DFT results

When a (110)-oriented film of Mg3 Pd1 Zn1 (about 9 Å thick (on the ordered crystal's own axes)) is calculated with DFT (LDA), the density of states within about 0.2 eV of the Fermi level is 0.392 states/eV per atom.

We ran r2SCAN+D3(BJ) on C_Se (site 1 of 2) in hexagonal GaSe (gallium monoselenide) in P-6m2 (1 in 16) and found that its lattice constant a is 3.737 Å, its lattice constant c is 15.67 Å and its change in volume per atom is -3.455 %.

When Mo_Mn in tetragonal Ag3 Mn1 Se4 in I-42m (1 in 4) is calculated with r2SCAN+rVV10 (remark: doubtful: it includes the strain energy of another functional's geometry), the substitution energy is -0.18 eV.

When TiNiAl2 in P3m1 is calculated with DFT (PBEsol), the bulk modulus is 120 GPa.

We ran vdW-DF3-opt2 on monoclinic F3 Ir2 O2 in C2/c and found that its density of states within about 0.4 eV of the Fermi level is 0.420 states/eV per atom.

When monoclinic K2 Pb1 S1 Se1 (010) in P21/m (8.6 Å film) is calculated with DFT (PBEsol), the surface energy is 0.18 J/m2.

When monoclinic Co8 Nb3 Ta5 in Cm is calculated with hybrid DFT (HSE06) (remark: doubtful: it includes the strain energy of another functional's geometry), the energy of formation is 0.06 eV/atom.

When monoclinic In2 La2 Pd1 (001) in C2/m (11.3 Å film) is calculated with DFT (PBEsol), the density of states within about 0.2 eV of the Fermi level is 0.965 states/eV per atom.

When tetragonal Al1 Cu4 Y5 in P4/mmm is calculated with DFT (LDA) (remark: doubtful: it includes the strain energy of another functional's geometry), the energy of formation is -0.27 eV/atom.

We ran hybrid DFT (HSE06) on the (001) surface of sanguite (KCuCl3) in P21/c (8.6 Å film) (remark: not the ground state) and found that its net moment is 0.10 μB/atom.

When monoclinic Ca4 Cu1 Ir1 in C2/c is calculated with DFT (PBEsol), the lowest optical phonon at the zone centre (negative if imaginary) is 39.66 cm⁻¹.

We ran RS-DDH on a neutral In-on-Al antisite (next to 3 P and 1 Sb) in In3Al2P4Sb in Cm (30-atom cell) and found that its calculated widest gap near the Fermi level is 0.987 eV and its calculated gap between filled and empty levels is 0.987 eV.